According to DFT (r2SCAN), Mn<sub>2</sub>Pd<sub>4</sub>Au<sub>3</sub> in C2/m has a magnitude of m<sub>s</sub>(Mn) with SOC of 4.24 Bohr magnetons. According to DFT (r2SCAN), Co<sub>2</sub>IrGa<sub>3</sub> in P4/mmm has a magnitude of m<sub>s</sub>(Co) with SOC of 0.79 Bohr magnetons. According to DFT (r2SCAN), HfZrFe in C2/m has a magnitude of m<sub>s</sub>(Zr) with SOC of 0.18 Bohr magnetons and a magnitude of m<sub>s</sub>(Fe) with SOC of 1.60 Bohr magnetons. According to r2SCAN+rVV10, TlNpS<sub>2</sub>Cl in P2<sub>1</sub>/m has a magnitude of m<sub>s</sub>(Np) with SOC of 2.72 Bohr magnetons. At the r2SCAN+U level, TlCoFeF<sub>6</sub> in P-1 shows a magnitude of m<sub>s</sub>(Co) with SOC of 2.62 Bohr magnetons and a magnitude of m<sub>s</sub>(Fe) with SOC of 4.07 Bohr magnetons. According to r2SCAN+rVV10, CaLaTe<sub>2</sub> in P6<sub>3</sub>/mmc has a magnitude of m<sub>s</sub>(La) with SOC of 0.31 Bohr magnetons. At the r2SCAN+U level, RbRaUO<sub>4</sub> in I4mm shows a magnitude of m<sub>s</sub>(U) with SOC of 0.81 Bohr magnetons. At the DFT (r2SCAN) level, Sc6RhBi2 in P-62m shows a magnitude of m<sub>s</sub>(Rh) with SOC of 0.16 Bohr magnetons and a total m<sub>s</sub> (with SOC) of 3.28 μB per formula unit. At the r2SCAN+rVV10 level, K2NaNpBr6 in P21/c shows a magnitude of m<sub>s</sub>(Np) with SOC of 3.63 Bohr magnetons and a total m<sub>s</sub> (with SOC) of 3.88 μB per formula unit. At the r2SCAN+U level, NaLi<sub>2</sub>NpBr<sub>6</sub> in R3 shows a magnitude of m<sub>s</sub>(Np) with SOC of 3.65 Bohr magnetons and a total m<sub>s</sub> (with SOC) of 3.88 μB per formula unit. According to r2SCAN+U, PbNiCo<sub>3</sub>O<sub>8</sub> in C2/m has a magnitude of m<sub>s</sub>(Ni) with SOC of 1.62 Bohr magnetons. According to r2SCAN+U, EuMnFeCmO<sub>6</sub> in F-43m has a magnitude of m<sub>s</sub>(Eu) with SOC of 6.56 Bohr magnetons, a magnitude of m<sub>s</sub>(Mn) with SOC of 2.67 Bohr magnetons, a magnitude of m<sub>s</sub>(Fe) with SOC of 3.79 Bohr magnetons, an absolute local spin moment on curium including SOC of 6.53 Bohr magnetons and a total m<sub>s</sub> (with SOC) of 7.88 μB per formula unit. According to r2SCAN+rVV10, K<sub>2</sub>TlCeSe<sub>4</sub> in P2/m has a magnitude of m<sub>s</sub>(Ce) with SOC of 0.73 Bohr magnetons and a total m<sub>s</sub> (with SOC) of 0.69 μB per formula unit. At the DFT (r2SCAN) level, Fe<sub>6</sub>NiPt<sub>5</sub> in Immm shows a magnitude of m<sub>s</sub>(Fe) with SOC of 3.22 Bohr magnetons, a magnitude of m<sub>s</sub>(Ni) with SOC of 0.84 Bohr magnetons, a magnitude of m<sub>s</sub>(Pt) with SOC of 0.39 Bohr magnetons and a total m<sub>s</sub> (with SOC) of 21.28 μB per formula unit. According to DFT (r2SCAN), Li<sub>4</sub>Pu<sub>3</sub>ZrSe<sub>8</sub> in R-3m has a magnitude of m<sub>s</sub>(Pu) with SOC of 4.72 Bohr magnetons, a magnitude of m<sub>s</sub>(Zr) with SOC of 0.32 Bohr magnetons and a total m<sub>s</sub> (with SOC) of 15.55 μB per formula unit. According to r2SCAN+U+rVV10, Tl2VI2Br4 in Immm has a magnitude of m<sub>s</sub>(V) with SOC of 1.14 Bohr magnetons. At the DFT (r2SCAN) level, Nb<sub>2</sub>VSb in Ama2 shows a magnitude of m<sub>s</sub>(V) with SOC of 0.13 Bohr magnetons. According to r2SCAN+U, ThNp2F11 in Ibam has a magnitude of m<sub>s</sub>(Np) with SOC of 2.87 Bohr magnetons and a total m<sub>s</sub> (with SOC) of 6.74 μB per formula unit. According to DFT (r2SCAN), GdOsIrSi<sub>2</sub> in I-4m2 has a magnitude of m<sub>s</sub>(Gd) with SOC of 7.05 Bohr magnetons. According to DFT (r2SCAN), monoclinic UMn2Li3Se6 in No. 12 has a magnitude of m<sub>s</sub>(Mn) with SOC of 4.40 Bohr magnetons, a magnitude of m<sub>s</sub>(U) with SOC of 1.43 Bohr magnetons and a total m<sub>s</sub> (with SOC) of 10.94 μB per formula unit. At the r2SCAN+U+rVV10 level, TlYCrBr<sub>6</sub> in C2 shows a magnitude of m<sub>s</sub>(Cr) with SOC of 3.58 Bohr magnetons and a total m<sub>s</sub> (with SOC) of 4.00 μB per formula unit. According to DFT (r2SCAN), Cr3CoIr4 in I4/mmm has a magnitude of m<sub>s</sub>(Co) with SOC of 1.84 Bohr magnetons and a magnitude of m<sub>s</sub>(Ir) with SOC of 0.15 Bohr magnetons. At the DFT (r2SCAN) level, monoclinic EuTaO4 in P2/c shows a magnitude of m<sub>s</sub>(Eu) with SOC of 5.89 Bohr magnetons. At the DFT (r2SCAN) level, TlY<sub>2</sub>PuO<sub>8</sub> in Cmmm shows a magnitude of m<sub>s</sub>(Pu) with SOC of 1.08 Bohr magnetons.